We ran HSE06-D3(BJ)//r2SCAN+rVV10 on the reaction [CHO2]* + Ru(tmm)(CO)3 → [CHO2]Ru(tmm)(CO)2* + CO (Ru(tmm)(CO)3 = tricarbonyl(trimethylenemethane)ruthenium) at a full inhibitor layer of HCOOH (bound by HCOOH + OH* → CHO2* + H2O; 1.4 per nm²) on methylated amorphous SiO2 (a model of SiOCH), with 2.8 Si-CH3 and 1.4 OH per nm² (1.45 nm² cell) (remark: not checked against measurements; an unconfirmed saddle; one patch of a glass that a learned potential made; the slab may have a lower form) and found that its transition-state energy (relative to the separated reactants) is 1.43 eV and its activation barrier (from the adsorbed state) is 1.99 eV. We ran HSE06-D3(BJ)//r2SCAN+rVV10 on the etch step (*Si)3SiF + HF(g) + HF(g) → (*Si)2SiF2 + *SiH + HF(g) (HF breaking the Si-Si back bond, with a second HF as the proton's relay) on H-terminated Si(111) with one H per top-layer Si atom (1.15 nm² cell) (remark: r2SCAN+rVV10 missed its lab check on barriers) and found that its activation barrier (from the adsorbed state) is 2.14 eV, its transition-state energy (relative to the separated reactants) is 1.49 eV and its reverse barrier (from the adsorbed products) is 2.14 eV.